r²SCAN predicts that Ba₂BiCuO₆ (space group I4/mmm, no. 139) has a N(EF) of 0.056 per eV per atom. r²SCAN gives Y₄Rh₃Ga (space group Pmm2, no. 25) a N(EF) of 0.66 per eV per atom. r²SCAN predicts that Ta4PtSi (space group P4/mcc) has a N(EF) of 0.87 per eV per atom. r²SCAN predicts that La₆Co₃Ag (space group P2₁/m, no. 11) has a N(EF) of 0.66 per eV per atom. r²SCAN gives Hf₅N₄ (space group R3̄m, no. 166) a N(EF) of 0.46 per eV per atom. r²SCAN predicts that Ta6W3Ru (space group P21/m) has a N(EF) of 0.52 per eV per atom. r²SCAN gives Ag₄Zn₅Al₂ (space group P2/m, no. 10) a N(EF) of 0.25 per eV per atom. r²SCAN+U gives AgCr(PO₄)₂ (space group P1̄, no. 2) a N(EF) of 0.046 per eV per atom.